## Ge3ZnS4 in R-3m
HSE06 results
effective mass of electrons: 0.15 m0

## Ni3In2Se2 in R-3m
TASK results
electronic density of states near the Fermi level (within about 0.2 eV): 0.495 states/eV per atom

## alpha-tantalum hemicarbide, +1.5% (11-20) biaxial strain
r2SCAN results
out-of-plane strain ε⊥ for the (11-20) orientation: -0.935 %

## HfZrSi4C6 in Cm
PBEsol results
directionally averaged hole effective mass (harmonic mean): 0.857 m0

## AgGaSe2 (AGSe) in R-3m
MS-PBEl results
calculated Eg (direct): 0.496 eV
measured: AgGaSe2 (I-42d): band gap = 1.83 eV (direct)

## BaSr4O5 in C2/m
PBEsol results
calculated Eg (direct): 2.859 eV

## Zn3V2O8 (zinc orthovanadate) in R-3m, -2% (0001) biaxial strain
HSE06 results
cell volume per atom: 11 Å³ per atom

## TiCr2VC2 in P63/mmc
OFR2 results
remark: doubtful
net magnetic moment μ: 0.0 μ_B/atom

## Be4FeSi in F-43m
r2SCAN results
directionally averaged hole effective mass (harmonic mean): 1.606 m0
polycrystalline shear modulus in the Voigt-Reuss-Hill approximation: 174.3 GPa
Hill-averaged Young's modulus: 398.2 GPa
C11: 452.2 GPa
C12: 52.16 GPa

## Mo3WTe8 in Imm2, uniaxially strained by -2.4% along [100], zero transverse strain
r2SCAN+rVV10 results
calculated Eg (direct): 1.010 eV

## ilmenite-type magnesium metagermanate in R-3, uniaxial strain ε = -0.5% along [1-100]
r2SCAN results
strain energy: 0.290 meV per atom
uniaxial stress (+ tensile, − compressive): -1.585 GPa

## VCr2Mn3 in P4/mmm, [001]–[110] shear strain: +1.12%
r2SCAN results
electronic density of states near the Fermi level (within about 0.2 eV): 1.219 states/eV per atom
strain energy: 0.541 meV per atom
shearing stress: 1.337 GPa

## Mg2Cd3S3Se2 in Imm2, +0.5% uniaxial strain along [001]
HSE06 results
calculated Eg: 2.4 eV

## Zn3Se2Te in I-4m2, uniaxially strained by +3% along [100], zero transverse strain
HSE06 results
calculated Eg (direct): 1.825 eV
median of the energy distribution of optical transitions: 6.036 eV
strain energy: 6.219 meV per atom
uniaxial stress (+ tensile, − compressive): 2.817 GPa

## La3Ni2N3P2 in I4/mmm
vdW-DF2 results
electronic density of states near the Fermi level (within about 0.2 eV): 0.322 states/eV per atom

## ScPt3Ge in P4mm
r2SCAN-L results
electronic density of states near the Fermi level (within about 0.2 eV): 0.380 states/eV per atom

## Ca2Ni2O5 in P4/mmm
r2SCAN results
D_calc: 4.643 g/cc
avg. NN distance rNN: 1.999 Å
unit-cell edge length a: 3.668 Å
c lattice constant: 7.378 Å
⟨dNN⟩ (Ni site, 5-fold coordination): 1.857 Å

## Ga2SnI6 in R3
HSE06+D3 results
cell volume per atom: 43 Å³ per atom

## Pd2BiTe3 in P-3m1
PET-OMat-S (machine-learned potential) results
C44: 24.29 GPa
Poisson's ratio (Voigt–Reuss–Hill average): 0.337
longitudinal wave speed cL in a polycrystal: 2.982 km/s
polycrystalline shear wave velocity: 1.479 km/s
Debye temperature ΘD from the average sound velocity: 166.3 K

## InGa4AlP6 in Pmm2, +3% uniaxial strain along [001], other dimensions held
HSE06 results
calculated Eg: 2.2 eV

## Co5Cu4Ge2Sb in P3m1
r2SCAN results
remark: doubtful: it includes the strain energy of another functional's geometry
E_f: 0.1 eV/atom

## MnAl (manganese aluminum) in P4/mmm, uniaxial strain ε = -1.5% along [001]
LDA results
cell volume per atom: 12 Å³ per atom

## UOsGa5 in P4/mmm, +1% (100) biaxial strain
PBEsol results
c lattice constant: 6.676 Å
D_calc: 10.29 g/cc
avg. NN distance rNN: 2.655 Å
min. Ga–1NN distance: 2.531 Å
maximum first-shell bond length around gallium: 3.065 Å
out-of-plane strain ε⊥ for the (100) orientation: -0.596 %
measured: unstrained UOsGa5 (HoGa5Co type, P4/mmm): a = 4.318, c = 6.813 Å

## Hf3VN in Pm-3m
PBEsol results
Poisson's ratio (Voigt–Reuss–Hill average): 0.256
longitudinal wave speed cL in a polycrystal: 5.099 km/s
polycrystalline shear wave velocity: 2.919 km/s
Debye temperature ΘD from the average sound velocity: 379.4 K